Computed values

TiSnS4 (P-3m1) (+2.4% biaxial strain in the (0001) plane, other dimensions held) was studied in GW (G₀W₀@PBE), where its theoretical band gap equals 1.2 eV.
LiYF2I2 (R3m, rhombohedral) was studied in SevenNet-l3i5+D3(BJ) (machine-learned potential), where its mean atomic volume equals 24 Å³/atom.